Crystal  System  Functional  Remark  Result
elementary step CH$_{2}$C(C)C(C)CH$_{2}$O* + * → CH$_{2}$C(C)C(C)CH$_{2}$* + O* on Ru(0001)  -  r2SCAN+rVV10//rev-vdW-DF2  not checked against measurements  energy change of the surface reaction, each species adsorbed on its own -1.38 eV
bare Mo(110)  etch step HBr(g) → Br (on 3 Mo) + H (on 3 Mo) (HBr breaking its H-Br bond), 1.12 nm² cell  rev-vdW-DF2//r2SCAN+rVV10  not checked against measurements  ΔE$_{rxn}$ (separated reactants → product) -2.62 eV